Computed values

According to TASK, interstitial H near the SiO₂/Si₀.₇₅Ge₀.₂₅(110) interface, with the Si₀.₇₅Ge₀.₂₅ strained to Si (depth 0.2 Å in Si₀.₇₅Ge₀.₂₅ (interface 1), 1-fold Si coordination for q = +1, 1-fold for q = -1) (remark: one site in one model; its rebonding leaves an atom further out short of a bond; its depth differs with its charge; the same calculation in HSE06 missed its lab check) has an effective correlation energy U_eff at charge state 0 of -0.69 eV.
According to r2SCAN+rVV10, the ligand transfer F* + TiCl4 → Cl* + TiFCl3, which hands Cl to a top Li atom (originally bonded to 5 F) on LiF (100) (lateral cell area of 1.18 nm²) (remark: the saddle covers only part of the step) has an interatomic Cl-Li distance in the activated complex (bond made by the reaction) of 2.68 Å, an interatomic Ti-F distance in the activated complex (bond made by the reaction) of 2.87 Å, a titanium-chlorine distance in the transition-state geometry, for the bond that breaks of 2.18 Å, a fluorine-lithium distance in the transition-state geometry, for the bond that breaks of 2.03 Å and a lower bound on the imaginary-mode wavenumber of the transition state of 79 cm⁻¹.
At the r2SCAN+rVV10 level, monoclinic (P21/c) Hf0.5Zr0.5O2 with Al on 6.25% of the cation sites and Cl on 3.12% of the anion sites (stress-free, one quasi-random Hf15Zr15Al2O62Cl2 cell) shows an angle between the a and c axes of the monoclinic cell (β) of 98.9 ° and a cell volume normalised by the number of cation sites of 35.07 Å³.
According to r2SCAN+rVV10, the reaction B(CH3)3(g) → B(CH3)2* + CH3* (dissociative adsorption) at two bonded surface atoms (bare C and bare C) on otherwise hydrogen-terminated diamond(110) (1.07 nm² slab cell) (remark: not checked against measurements) has an energy of adsorption before reaction, with negative values for bound states of -0.44 eV and an energy of the product relative to the separated reactants of -0.69 eV.
At the r2SCAN+rVV10//rev-vdW-DF2 level, the reaction Ni(cyclo[C(CHCH3)CHCHCHCH])(EtCp)* → Ni(EtCp)* + cyclo[C(CHCH3)CHCHCHCH]* on Al-terminated Ni2Al3(10-11) (remark: the same calculation in rev-vdW-DF2 missed its lab check) shows an activation energy (Ea) relative to the adsorbed reactant state of 0.35 eV.
At the HSE level, hafnium replacing germanium paired with a missing germanium atom in rutile GeO₂ (in the energetically most favorable arrangement on its migration route) (remark: a rival form or path lies close; not checked against measurements) shows a V_rel (q = -4, EF = VBM) of 21.5 Å³ and a relaxation volume ΔV_rel of the -4 charge state, Fermi energy at the conduction band edge of -12.3 Å³.
At the r2SCAN+rVV10 level, trisilylamine adsorbed on β-Si3N4(0001) with 6.0 OH and 6.0 NH per nm² (molecular adsorption, coverage 0.67 nm⁻²) (remark: the surface is metastable, as it has a lower form) shows a d_min(Si_ads···O_surf), nonbonded of 3.19 Å and a largest change in Si-N bond length on adsorption of 0.020 Å.
At the PBEsol on HSE06 geometries level, silicon replacing aluminum paired with a missing nitrogen atom in 2H-AlN (charge -1, spin 1/2, about Cs symmetry, nucleus: Al with 3 N at 1.93 to 1.95 Å, 2.71 Å from the atom with the most spin, mean of 2 alike) (remark: the isotropic part lacks core polarization) shows a ²⁷Al Fermi contact coupling A_iso of 296 MHz and an axial part b of the aluminum-27 hyperfine interaction (A∥ = A_iso + 2b) of 16.4 MHz.
At the HSE level, nitrogen replacing phosphorus paired with oxygen replacing phosphorus in zinc-blende GaP (net charge 0, electron spin 1/2, roughly Cs local symmetry) shows a summed spin population Σρ(Ga) of 0.59 electrons, a summed spin population Σρ(N) of 0.08 electrons, a summed spin population Σρ(O) of 0.07 electrons and a summed spin population Σρ(P) of 0.26 electrons.
According to ωB97M-V//ωB97X-D3(BJ), the gas-phase dissociation YCl2(NHtBu)⁻ → YCl(NHtBu) + Cl⁻ (remark: not checked against measurements) has a 0 K dissociation energy of 2.79 eV.
According to HSE, a silicon antisite on the hafnium site paired with a missing hafnium atom in HfSiO₄ (I4₁/amd) (charge 0, spin 1, about C1 symmetry, nucleus: Si with 4 O at 1.59 to 1.67 Å, part of the defect, 3.97 Å from the atom with the most spin) (remark: the isotropic part lacks core polarization) has an isotropic hyperfine constant a(²⁹Si) of 0.05 MHz and a b(²⁹Si) (A∥ = a + 2b) of -0.20 MHz.
According to HSE06-D3(BJ)//r2SCAN+rVV10, the etch step Br2(g) → Br (held as an anion, near the surface but with no covalent bond to it) + Br (on a further Si and a further Si), with the surface's Si-Si parted (the first reaction of Br2 near the Si-Si back bond of (*Si)2(*SiH)SiBr) on H/Si(100)-(2×1) with H-Si-Si-H dimers (periodic slab with a lateral area of 1.18 nm²) (remark: its k-points omit Γ, so the gap may be too wide) has a calculated pre-reaction bandgap of the thin slab with surface states of 2.10 eV, a slab valence band maximum (VBM) including surface states, relative to vacuum, before reaction of -5.71 eV, an energy of the lowest unoccupied state of the initial slab, referenced to vacuum of -3.61 eV, a calculated band gap of the thin slab at the transition state, including surface states of 1.75 eV and a calculated E_gap (thin slab, incl. surface states, products adsorbed) of 1.70 eV.